HfO2 (#29), pair made of a Sc dopant on a Hf site and a C dopant on an O site (Sc_Hf–C_O), charge 0, spin 1/2, on the O site with 3 Hf at a mean 2.10 Å, about C1 symmetry, nucleus: Hf with 6 O at 2.09 to 2.36 Å and 1 C at 2.21 Å, 2.21 Å from the atom with the most spin / HSE (remark: this charge is never the stable one; the electron may be partly the host's own; the isotropic part lacks core polarization) / ¹⁷⁷Hf principal hyperfine coupling constant (smallest in magnitude): 26.9 MHz / intermediate-magnitude principal value of the ¹⁷⁷Hf hyperfine tensor: 27.7 MHz / ¹⁷⁷Hf principal hyperfine coupling constant (largest in magnitude): 49.0 MHz